Simulation summary

* silver copper sulfide (AgCuS) (Pnma, #62), holes: r2SCAN + spin-orbit coupling (remark: The undoped crystal's own electrons and holes change the coefficient by 10 μV/K or more up to 10¹⁸ per cm³ at 600 K and up to 10¹⁹ at 900 K, and the second set's often at heavier doping and lower temperature too. Those values, of which some even have their sign reversed, hang on the gap, and on giving electrons and holes the same relaxation time. r2SCAN usually makes a gap too narrow. HSE06 gives these bands a gap of 1.23 eV) maximum S²σ/τ at 300 K 11 ×10¹⁰ W/(m K² s), maximum S²σ/τ at 600 K 35 ×10¹⁰ W/(m K² s), maximum S²σ/τ at 900 K 62 ×10¹⁰ W/(m K² s)
* magnesium titanium oxide (MgTi2O5) (C2/c, #15), holes: r2SCAN + spin-orbit coupling maximum S²σ/τ at 300 K 17 ×10¹⁰ W/(m K² s), maximum S²σ/τ at 600 K 29 ×10¹⁰ W/(m K² s), maximum S²σ/τ at 900 K 29 ×10¹⁰ W/(m K² s)
* Zn2TeSe (P-4m2, #115), electrons: r2SCAN + spin-orbit coupling (PF/τ)_max (600 K, abs(S) ≥ 100 μV/K) 3.8 ×10¹⁰ W/(m K² s), (PF/τ)_max (900 K, abs(S) ≥ 100 μV/K) 8.7 ×10¹⁰ W/(m K² s)
* Bi2Ge3O9 (P6_3/m, #176), electrons: HSE06 + spin-orbit coupling maximum S²σ/τ at 300 K 11 ×10¹⁰ W/(m K² s), maximum S²σ/τ at 600 K 22 ×10¹⁰ W/(m K² s), maximum S²σ/τ at 900 K 28 ×10¹⁰ W/(m K² s)
* AsTeSe (C2/m, #12), electrons: HSE06 + spin-orbit coupling maximum S²σ/τ at 300 K 16 ×10¹⁰ W/(m K² s), maximum S²σ/τ at 600 K 50 ×10¹⁰ W/(m K² s), maximum S²σ/τ at 900 K 90 ×10¹⁰ W/(m K² s)
* BaBe2Si2O7 (Pmn2_1, #31), holes: r2SCAN + spin-orbit coupling (remark: The holes are so heavy that they may hop rather than move in bands, which the calculation assumes) maximum S²σ/τ at 300 K 11 ×10¹⁰ W/(m K² s), maximum S²σ/τ at 600 K 18 ×10¹⁰ W/(m K² s), maximum S²σ/τ at 900 K 20 ×10¹⁰ W/(m K² s)
* Ge2TeSe (R-3m, #166), electrons: r2SCAN + spin-orbit coupling (remark: The undoped crystal's own electrons and holes change the coefficient by 10 μV/K or more up to 10¹⁸ per cm³ at 300 K, up to 10¹⁹ at 600 K and up to 10²⁰ at 900 K, and the second set's often at heavier doping and lower temperature too. Those values, of which some even have their sign reversed, hang on the gap, and on giving electrons and holes the same relaxation time. r2SCAN usually makes a gap too narrow. HSE06 gives these bands a gap of 0.44 eV) (PF/τ)_max (300 K, abs(S) ≥ 100 μV/K) 100 ×10¹⁰ W/(m K² s)
* yavapaiite-type BaGe(PO4)2, electrons: HSE06 + spin-orbit coupling maximum S²σ/τ at 300 K 6.4 ×10¹⁰ W/(m K² s), maximum S²σ/τ at 600 K 19 ×10¹⁰ W/(m K² s), maximum S²σ/τ at 900 K 30 ×10¹⁰ W/(m K² s)